According to r²SCAN, chlorine dissolved at low concentration in TaNb4C4 (I4/m) has a ΔH_sol(Cl on C site) of 1.92 eV, an E_sol(Cl_C) at the solubility limit of 3.91 eV and a change in supercell volume on replacing one carbon atom with chlorine of 9.3 Å3.

According to r²SCAN, chlorine dissolved at low concentration in V3SiC2 (P6_3/mmc) has a ΔH_sol(Cl on C site) of 1.70 eV, an E_sol(Cl_C) at the solubility limit of 3.80 eV and a change in supercell volume on replacing one carbon atom with chlorine of 14.2 Å3.

According to r²SCAN, chlorine dissolved at low concentration in V12Al3C8 (P6_3/mcm) has a ΔH_sol(Cl on C site) of 2.32 eV, an E_sol(Cl_C) at the solubility limit of 4.79 eV and a change in supercell volume on replacing one carbon atom with chlorine of 10.4 Å3.

According to r²SCAN, a dilute Cl solute in V2AlC MAX phase (P63/mmc) has a ΔH_sol(Cl on C site) of 2.10 eV, an E_sol(Cl_C) at the solubility limit of 4.56 eV and a change in supercell volume on replacing one carbon atom with chlorine of 8.6 Å3.